DFT results

Q: What does r²SCAN+rVV10 give for the band of the Si-N stretch of NH2 bonded to Si (one mode per cell) at the reacting site after the step NH3(g) → NH2* + H* (at the two atoms of one dimer (bare Si and bare Si)) on clean Si(001)-2×1 (2.4 nm² cell) (remark: not checked against measurements; the product may have lower forms)?
A: The IR intensity per cell with the field normal to the surface is 14 km/mol.

Q: What does r²SCAN+rVV10 give for the band of the torsion of OH bonded to Si (one mode per cell) at the reacting site after the step O-HfCl3* + MeNH2 → O-HfCl2(NHMe)* + HCl (earlier: HfCl4 binds at O-H and loses Cl as HCl) on α-cristobalite SiO2(101) slab bearing 4.9 single silanols (≡Si-OH) per square nanometer of surface (1.6 nm² surface cell) (remark: not checked against measurements; the product may have lower forms)?
A: The IR intensity per cell with the field normal to the surface is 1.0 km/mol.

Q: What does r²SCAN+rVV10 give for the band of the rock of CH3 bonded to N (mixed with the antisymmetric deformation of CH3 bonded to N; the highest in wavenumber of 3 such; 3 modes per cell) at the reacting site after the step S-H* + Hf(NMe2)4 → S-Hf(NMe2)3* + HNMe2 on (2×1)-reconstructed Ge(100) surface with each dimer capped by one SH and one H and all SH on the same side of the row (1.3 nm² surface cell) (remark: not checked against measurements; the product may have lower forms)?
A: The IR intensity per cell with the field normal to the surface is 15 km/mol.

Q: What does PBEsol give for the band of the in-plane vibration of H bonded to three Ir (the lower in wavenumber of 2 such; one mode per cell) at the reacting site after the step SiHMe3 → SiMe3* + H* on clean (111) surface of iridium (1.0 nm² surface cell) (remark: not checked against measurements; the product may have lower forms)?
A: The IR intensity per cell with the field normal to the surface is 0.0 km/mol.

Q: What does PBEsol give for the band of the C-H stretch of CH3 bonded to N (the lower in wavenumber of 2 such; 3 modes per cell) at the reacting site after the step N-H* + Hf(NMe2)4 → N-Hf(NMe2)3* + HNMe2 on (10-10) surface of β-Si3N4 bearing 4.5 NH2 and 4.5 NH per square nanometer (1.3 nm² surface cell) (remark: not checked against measurements; the product may have lower forms)?
A: The IR intensity per cell with the field normal to the surface is 32 km/mol.

Task: estimate the rev-vdW-DF2 result for the band of the antisymmetric Hf-O stretch of OH bonded to two Hf (mixed with the Hf-F stretch of F bonded to Hf and W; one mode per cell) at the reacting site after the step O-H* + WF6 → O-WF5* + HF on hydroxylated (-111) surface of monoclinic HfO2 with 2.3 terminal OH/nm² and 2.3 bridging OH/nm² (1.3 nm² surface cell) (remark: not checked against measurements; other bonds also changed, which the equation doesn't show; the product may have lower forms; less sure, as it couples to atoms that were held).
Answer: IR intensity per cell with the field normal to the surface 5.1 km/mol

Q: What does rev-vdW-DF2 give for the band of the wag of H bonded to Mo and Si (one mode per cell) at the reacting site after the step SiH3* → SiH2* + H* (earlier: SiH4 dissociates at its bond to H) on bare Mo(110) (1.1 nm² cell) (remark: not checked against measurements; the product may have lower forms)?
A: The IR intensity per cell with the field normal to the surface is 0.0 km/mol.

Task: estimate the PBEsol result for the band of the Ga-O stretch of O bonded to Ga, In and Zn (mixed with the Zn-O stretch of O bonded to two Ga and two Zn; one mode per cell) at the reacting site before the step O-H* + O-ZnEt* → (O)2Zn* + C2H6 (earlier: ZnEt2 binds at O-H and loses Et as C2H6) on amorphous InGaZnO4 surface carrying 6.9 × 10¹⁴ OH/cm² (1.2 nm² surface cell) (remark: not checked against measurements; one small patch, and a learned potential made the glass; less sure, as it couples to atoms that were held; rough, from few k-points).
Answer: IR intensity per cell summed over both in-plane directions 510 km/mol

Task: estimate the PBEsol result for the band of the Si-N stretch of NH bonded to Al and Si (mixed with the skeletal bend at Si bonded to three C and N; one mode per cell) at the reacting site after the step N-H* + SiMe3(NMe2) → N-SiMe3* + HNMe2 on NH2/H-terminated AlN(10-10) (one NH2 on each surface Al, one H on each surface N) (0.9 nm² surface cell) (remark: not checked against measurements; the product may have lower forms).
Answer: IR intensity per cell with the field normal to the surface 87 km/mol

Task: estimate the PBEsol result for the band of the O-H stretch of hydrogen-bonded OH bonded to two Al (the higher in wavenumber of 2 such; one mode per cell) at the reacting site before the step O-SiMe3* + Al2Me6 → O-Al2Me5* + SiMe4 (earlier: SiMe3(NMe2) binds at O-H and loses NMe2 as HNMe2) on hydroxylated α-Al2O3(0001) slab bearing 15.3 bridging OH per square nanometer of surface (1.4 nm² surface cell) (remark: not checked against measurements; rough, from few k-points).
Answer: IR intensity per cell summed over both in-plane directions 110 km/mol

Task: estimate the rev-vdW-DF2 result for the band of the skeletal bend at Mo bonded to five F and three Ru (mixed with the skeletal bend at Ru bonded to F and 9 Ru; one mode per cell) at the reacting site after the step MoF6 → MoF5* + F* on clean (0001) surface of ruthenium (1.0 nm² surface cell) (remark: not checked against measurements; the product may have lower forms).
Answer: IR intensity per cell with the field normal to the surface 0.0 km/mol